* W3MoSe7Te (#156), under uniaxial strain of +2% in the [1-100] direction: PBE0@PBE computed minimum vertical band gap 2.202 eV
* K2BaSnO4 (#12): HSE06@PBE computed minimum vertical band gap 3.388 eV
* Sr2HfZrO6 (#87), (001) in-plane biaxial strain of +1.6%: HSE06 hybrid DFT computed minimum vertical band gap 5.468 eV
* MgCd4Zn3O8 (#6), under uniaxial strain of +1.2% in the [001] direction: r2SCAN meta-GGA computed minimum vertical band gap 0.673 eV